First-principles data

At the LDA level, orthorhombic Cs₄Mg₂SnSi (Amm2, orthorhombic) shows a volume of 41.1 Å³/atom.
According to r2SCAN, Ga3PSb2 (P3m1) (at 1 GPa) has a density of states within about 0.2 eV of the Fermi level of 0.028 states/eV per atom.
According to revPBE0, monoclinic MgY₂F₈ (C2/m, monoclinic) has a calculated band gap of 10.51 eV.
According to r2SCAN, orthorhombic Hf₂VIrO₈ (Cmm2, orthorhombic) (on the lattice of Hf2NbIrO8) has a mean distance to the nearest neighbour of 1.960 Å and a mean distance from the V site to its 6 nearest neighbours of 1.945 Å.
At the DD-RSH-CAM level, tetragonal Sr₂IrH₅ (I4mm, tetragonal) (+3.6% uniaxial strain along [001]) shows a calculated smallest direct gap of 1.729 eV.
According to PBEsol, orthorhombic InGa₃NP₂As (Pmm2, orthorhombic) (+3% biaxial strain in the (001) plane, other dimensions held) has an energy relative to the unstrained cell of 20.11 meV/atom and a mean in-plane stress, positive in tension of 5.187 GPa.
According to PET-MAD-S 1.6+D3(BJ) (machine-learned potential), monoclinic Sb₂BiPTe₂Se₄ (Cm, monoclinic) has an energy of formation of -0.19 eV/atom.
At the PBEsol level, tetragonal AgZnGaAl₂ (I4mm, tetragonal) shows a volume of 18.1 Å³/atom.
According to PBEsol+DMFT, monoclinic Mg₂Mn₂S₃Te (Pm, monoclinic) has a largest lasting moment of a d shell in the paramagnet of 4.753 μB and a largest instantaneous moment of a d shell of 4.778 μB.
According to HSE06, rhombohedral MgCu₂S₂ (R3̄m, rhombohedral) has an energy of formation of -0.74 eV/atom.
At the HSEsol level, orthorhombic Ca₂PtAuP₂ (Amm2, orthorhombic) shows a volume of 19.9 Å³/atom.
At the HSE06 level, SrAlF6 (Fm-3m) (+2.4% biaxial strain in the (001) plane) shows a lowest optical phonon at the zone centre (negative if imaginary) of 52.21 cm⁻¹.
According to HSE12s, tetragonal LaRuIrB₂ (I4̄m2, tetragonal) (remark: without LO-TO splitting) has a top optical phonon of 612 cm-1.
At the HSE06 level, tetragonal Sc₈Zr₂ZnIn (I4/mmm, tetragonal) shows a volume of 23.4 Å³/atom.
At the PBEsol level, Ti3Ir2PdAl3 (P-62m) shows an elastic constant C33 of 243.9 GPa, an elastic constant C44 of 96.29 GPa, a Poisson's ratio (Hill average) of 0.299, a longitudinal speed of sound in a polycrystal of 5.769 km/s, a transverse speed of sound in a polycrystal of 3.088 km/s and an elastic Debye temperature of 415.9 K.
According to PBEsol, orthorhombic B₂NP (Pmc2₁, orthorhombic) has a lowest optical phonon at the zone centre (negative if imaginary) of 242.4 cm⁻¹.